Formula, Symmetry, Case, Method, Remark, Result
YbPt5, P6/mmm, [0001] axis strained uniaxially by +2.4%, r²SCAN, -, mean transverse strain -0.676 %
PbCdSeTe, P-4m2, -, M06-SX, -, calculated band gap 1.27 eV
Fe6Si, R-3m, under 7.5 GPa, GGA-PBEsol, -, density of states within about 0.2 eV of the Fermi level 0.869 states/eV per atom; spin polarisation near the Fermi level 45.96 %; largest spin moment on one atom 2.226 μB; magnetocrystalline anisotropy (positive for an easy axis) 0.035 meV/atom; magnetocrystalline anisotropy per volume (positive for an easy axis) 0.538 MJ/m³; orbital moment of the most magnetic element 0.035 μB
NdMg2La, Fm-3m, -, r²SCAN, not the ground state, calculated band gap 0.00 eV
Zn3SSeTe, Imm2, "under uniaxial strain of +3% in the [010] direction, other dimensions fixed", GGA-PBEsol, -, electron effective mass 0.10 m_e
CsRbPb2Br6, P4/mmm, shear strain of +3.6% between the [110] and [001] directions, HSE, -, mean distance to the nearest neighbour 3.207 Å; shortest distance from Cs to its first shell of neighbours 4.167 Å; longest distance from Cs to its first shell of neighbours 4.285 Å
HfPd2Cu, P4/mmm, -, mBEEF, -, volume 15.1 Å³/atom
RbCuMnTe2, I-4m2, -1.2% uniaxial strain along [001], HSE, -, mean transverse strain 0.251 %